Computed values

Calculations on rhombohedral GaIn2Y2N5 (space group R-3m, #166) (constrained to the Sc2In2GaN5 lattice) with HSE06 yield a theoretical lowest direct band-gap energy E_dir of 2.989 eV.
Calculations on hexagonal Al5NiY3 (space group P-62m, #189) with LDA yield a DOS within ~0.2 eV of EF of 0.347 states/eV per atom.
With r²SCAN, we obtain for monoclinic Cd5MgS6 (space group Cm, #8) (under biaxial strain of -3.6% in the (010) plane) (remark: without LO-TO splitting) an ω_max(Γ) of 357 cm^-1.
With MACE-MPA-0 (machine-learned potential), we obtain for orthorhombic SiCN2 (space group Pmn21, #31) a cell volume per atom of 9.5 Å³/atom.